Computed values

r2SCAN predicts that TiMnCo4Ge2 (Amm2) has a volume of 12.0 Å³ per atom.